Calculated properties

Within DFT-PBEsol, ZnTlGaO4 (space group R3m) (+1.5% biaxial strain in the (10-10) plane) is found to have a mean atomic volume of 12.4 Å³ per atom.

TaZr2N3 (space group I4/mmm) (+4.5% uniaxial strain along [100]) was studied in PET-MAD-S 1.6 (machine-learned potential), where its mean atomic volume equals 11.8 Å³ per atom.